NiPtCo2Fe2 (P-3m1) / r2SCAN+rVV10 / DOS within ~0.2 eV of EF: 0.517 states/eV per atom / degree of spin polarisation around EF: -49.73 % / maximum spin magnetic moment on a single atom: 3.137 μ_B
AlHfC2(110) surface (P4/mmm), 6.8-Å-thick slab / DFT-PBEsol / work function φ: 4.41 eV
In6P2As3Sb (P3m1), N substituting for P (site 1 of 2), 1 in 6 / DFT (r2SCAN) / lattice parameter a: 3.954 angstrom / c: 20.05 angstrom / average distance from the dopant site to its 6 nearest neighbors: 2.499 angstrom / volume change per atom: -2.035 %
Al3ZnNb2 (P6_3/mmc) / DFT (r2SCAN) / E_f: -0.41 eV per atom
RuI3 (P6_3/mcm), neutral O interstitial defect, 24-atom supercell, I-rich conditions / vdW-DF-cx (remark: doubtful: it includes the strain energy of another functional's geometry) / formation energy: -0.44 eV
Zn2AgAu2Sr (P-3m1) / hybrid DFT (HSE06) / DOS within ~0.2 eV of EF: 0.344 states/eV per atom
ordered Ba0.25Sr0.5Ca0.25O (P4/mmm) / DFT (r2SCAN) / volume: 17.7 Å³ per atom
ZrMgN2(101) surface (I4_1/amd), 12.0-Å-thick slab / DFT-PBEsol / EA: 3.10 eV